Computed values

chalcopyrite zinc germanium diphosphide (I$\bar{4}$2d, tetragonal), (001)-plane biaxial strain: -1.5%
functional: AM05
total energy per atom referenced to zero strain: 3.982 meV atom⁻¹
mean in-plane stress (negative in compression): -2.104 GPa

gallium(III) antimonide, +3% (110) biaxial strain, out-of-plane dimension fixed
functional: r2SCAN+D4
total energy per atom referenced to zero strain: 20.33 meV atom⁻¹
mean in-plane stress (negative in compression): 3.511 GPa

ordered Ga$_{0.75}$Al$_{0.25}$As$_{0.5}$Sb$_{0.5}$ (R3m, rhombohedral), [1$\bar{1}$00] axis strained uniaxially by +2%
functional: MACE-MPA-0 (machine-learned potential)
total energy per atom referenced to zero strain: 2.243 meV atom⁻¹
uniaxial stress (tension positive): 1.356 GPa

hexagonal Ga2GeRb2Si (#187), +3% isotropic strain within the (0001) plane
functional: BEEF-vdW
total energy per atom referenced to zero strain: 14.99 meV atom⁻¹
mean in-plane stress (negative in compression): 2.247 GPa

ordered GaP$_{0.2}$As$_{0.6}$Sb$_{0.2}$ (R3m, rhombohedral), [11$\bar{2}$0] axis strained uniaxially by +1.5%
functional: PBEsol
total energy per atom referenced to zero strain: 1.330 meV atom⁻¹
uniaxial stress (tension positive): 1.382 GPa

Ga$_{3}$Hf$_{2}$Zr (Cmmm, orthorhombic), (001)-plane biaxial strain: +1.5%
functional: MACE-MPA-0 (machine-learned potential)
total energy per atom referenced to zero strain: 3.733 meV atom⁻¹
mean in-plane stress (negative in compression): 2.102 GPa

ordered In$_{0.5}$Ga$_{0.5}$N (P3m1, trigonal), [0001] axis strained uniaxially by -3%
functional: GFN1-xTB (tight binding)
total energy per atom referenced to zero strain: 5.825 meV atom⁻¹
uniaxial stress (tension positive): -4.057 GPa

Cu$_{4}$S$_{4}$Zr (I$\bar{4}$2m, tetragonal), (110)-plane biaxial strain: -0.8%
functional: r2SCAN
total energy per atom referenced to zero strain: 1.097 meV atom⁻¹
mean in-plane stress (negative in compression): -1.212 GPa

alpha-diarsenic tritelluride (C2/m, monoclinic), (001)-plane biaxial strain: +1%
functional: r2SCAN+D4+SOC
total energy per atom referenced to zero strain: 1.030 meV atom⁻¹
mean in-plane stress (negative in compression): 0.547 GPa

Cs$_{3}$FO$_{4}$Te (P$\bar{4}$3m, cubic), (111)-plane biaxial strain: +3%
functional: PBEsol
total energy per atom referenced to zero strain: 5.275 meV atom⁻¹
mean in-plane stress (negative in compression): 1.022 GPa

Sr2Bi2O7 (Imma), +1% biaxial strain in the (010) plane, other dimensions held
functional: r2SCAN
total energy per atom referenced to zero strain: 2.519 meV atom⁻¹
mean in-plane stress (negative in compression): 2.603 GPa

ordered Ge$_{0.5}$Si$_{2}$Sn$_{0.5}$C$_{2}$ (I$\bar{4}$, tetragonal), [001] axis strained uniaxially by +1.5%
functional: PBEsol
total energy per atom referenced to zero strain: 2.036 meV atom⁻¹
uniaxial stress (tension positive): 3.370 GPa

ordered Ge$_{0.5}$Si$_{0.5}$C (R3m, rhombohedral), [0001] axis strained uniaxially by -0.5%
functional: r2SCAN
total energy per atom referenced to zero strain: 0.450 meV atom⁻¹
uniaxial stress (tension positive): -2.393 GPa

yttrium monoaluminate (P3m1, trigonal), (0001)-plane biaxial strain: -2%
functional: r2SCAN
total energy per atom referenced to zero strain: 10.50 meV atom⁻¹
mean in-plane stress (negative in compression): -6.864 GPa

4H-zinc monosulfide, uniaxial ε_[11$\bar{2}$0] = +2.4%, ε$_{⊥}$ = 0
functional: LDA
total energy per atom referenced to zero strain: 4.389 meV atom⁻¹
uniaxial stress (tension positive): 3.032 GPa

Al$_{2}$As$_{4}$In$_{5}$P$_{3}$ (R3m, rhombohedral), under +2.25% shear between [1$\bar{1}$00] and [0001]
functional: PBEsol
total energy per atom referenced to zero strain: 1.121 meV atom⁻¹
σ$_{shear}$: 0.632 GPa

CSi$_{7}$ (Pmm2, orthorhombic), [010] axis strained uniaxially by -1.2%
functional: GFN1-xTB (tight binding)
total energy per atom referenced to zero strain: 1.304 meV atom⁻¹
uniaxial stress (tension positive): -1.852 GPa

CuGa$_{2}$LiSe$_{4}$ (I$\bar{4}$, tetragonal), [110] axis strained uniaxially by +1.5%
functional: r2SCAN
total energy per atom referenced to zero strain: 1.018 meV atom⁻¹
uniaxial stress (tension positive): 0.959 GPa

BrClH$_{2}$Na$_{4}$O$_{2}$ (Pm, monoclinic), [010] axis strained uniaxially by -3%
functional: r2SCAN
total energy per atom referenced to zero strain: 2.918 meV atom⁻¹
uniaxial stress (tension positive): -1.987 GPa

Au2Cu2SnSb (I4mm), +2% biaxial strain in the (001) plane, other dimensions held
functional: MACE-MPA-0 (machine-learned potential)
total energy per atom referenced to zero strain: 7.045 meV atom⁻¹
mean in-plane stress (negative in compression): 2.788 GPa

GeLi$_{2}$PbS$_{4}$ (I$\bar{4}$2m, tetragonal), uniaxial ε_[001] = +2.4%, ε$_{⊥}$ = 0
functional: r2SCAN
total energy per atom referenced to zero strain: 1.799 meV atom⁻¹
uniaxial stress (tension positive): 1.104 GPa

gallium orthotantalate (Cmmm, orthorhombic), [100] axis strained uniaxially by +3%
functional: PET-MAD-S 1.6 (machine-learned potential)
total energy per atom referenced to zero strain: 15.50 meV atom⁻¹
uniaxial stress (tension positive): 14.97 GPa

ordered Ga$_{0.25}$Al$_{0.75}$As$_{0.75}$Sb$_{0.25}$ (P3m1, trigonal), (0001)-plane biaxial strain: +2.4%
functional: r2SCAN
total energy per atom referenced to zero strain: 13.14 meV atom⁻¹
mean in-plane stress (negative in compression): 3.444 GPa

magnesium carbodiimide (R$\bar{3}$m, rhombohedral), [0001] axis strained uniaxially by +3%
functional: PBEsol
total energy per atom referenced to zero strain: 10.41 meV atom⁻¹
uniaxial stress (tension positive): 10.51 GPa

AgBaGa$_{3}$ (I4mm, tetragonal), (001)-plane biaxial strain: +1.6%
functional: r2SCAN
remark: doubtful
total energy per atom referenced to zero strain: 2.833 meV atom⁻¹

GaGeV$_{4}$ (P4/mmm, tetragonal), (001)-plane biaxial strain: +1%
functional: SevenNet-l3i5 (machine-learned potential)
total energy per atom referenced to zero strain: 2.094 meV atom⁻¹
mean in-plane stress (negative in compression): 2.371 GPa

In2Ga2As3Sb (P3m1), +1% biaxial strain in the (0001) plane, other dimensions held
functional: GFN1-xTB (tight binding)
total energy per atom referenced to zero strain: 1.897 meV atom⁻¹
mean in-plane stress (negative in compression): 1.109 GPa

Ag$_{2}$GaSr (R$\bar{3}$m, rhombohedral), [1$\bar{1}$00] axis strained uniaxially by -0.8%
functional: SevenNet-0 (machine-learned potential)
total energy per atom referenced to zero strain: 0.263 meV atom⁻¹
uniaxial stress (tension positive): -0.423 GPa

F$_{6}$MoNaTl$_{2}$ (Fm$\bar{3}$m, cubic), (111)-plane biaxial strain: +1%
functional: PET-OMat-S (machine-learned potential)
total energy per atom referenced to zero strain: 0.614 meV atom⁻¹
mean in-plane stress (negative in compression): 0.562 GPa

3R-silver indium oxide, [1$\bar{1}$00] axis strained uniaxially by -1.2%
functional: optB86b-vdW
total energy per atom referenced to zero strain: 0.984 meV atom⁻¹
uniaxial stress (tension positive): -1.551 GPa

Cl$_{2}$INa (C2/c, monoclinic), (001)-plane biaxial strain: +2%
functional: WC
total energy per atom referenced to zero strain: 0.605 meV atom⁻¹
mean in-plane stress (negative in compression): 0.271 GPa

Hg$_{2}$SSe$_{4}$TeZn$_{4}$ (C2, monoclinic), under +1.2% shear between [100] and [010]
functional: Stillinger-Weber (force field)
total energy per atom referenced to zero strain: 0.321 meV atom⁻¹
σ$_{shear}$: 0.357 GPa